{"compound": "BeAl2SiN4", "space_group": "I-42m", "system": "Li on Be's site", "method": "r²SCAN with HSE06 band edges", "remark": "further charges may be stable", "acceptor ionization energy (0/-1) [eV]": 1.33, "E_CBM - E(0/-1) [eV]": 3.36}
{"compound": "monoclinic TaInSr2O6", "space_group": "C2/m", "system": "Ta-on-In antisite defect (TaIn)", "method": "r²SCAN with HSE06 band edges", "E(+2/+1) - E_VBM [eV]": 4.88, "E_CBM - E(+2/+1) [eV]": 0.84, "E(+1/0) - E_VBM [eV]": 5.08, "donor ionization energy (+1/0) [eV]": 0.65, "acceptor ionization energy (0/-1) [eV]": 5.13, "E_CBM - E(0/-1) [eV]": 0.59}
{"compound": "InBa2O3F", "space_group": "#129", "system": "samarium substitutional on indium", "method": "r²SCAN with HSE06 band edges", "remark": "4f levels left out", "E(+1/0) - E_VBM [eV]": 0.20, "donor ionization energy (+1/0) [eV]": 3.42}
{"compound": "monoclinic TaON", "space_group": "C2/m", "system": "C substituting for O (CO), 4i site at (0.36, 0, 0.79)", "method": "r²SCAN with HSE06 band edges", "remark": "further charges may be stable", "E(+4/-2) - E_VBM [eV]": 1.96, "E_CBM - E(+4/-2) [eV]": 1.42}